DFT results

When HoMnGe (Pnma) is calculated with r2SCAN, the crystal density is 8.30 g/cm³, the energy relative to competing phases is -18 meV per atom and the DOS at E_F is 0.82 per eV per atom.

When LaNdSe3 (Pnma) is calculated with r2SCAN+rVV10, the crystal density is 6.31 g/cm³ and the energy relative to competing phases is -6 meV per atom.